* Au12AgZn3 [P4/mmm], neutral Au vacancy (site 4 of 5), 32-atom cell: HSE12s DOS near E_F (about ±0.4 eV) 0.232 states/eV per atom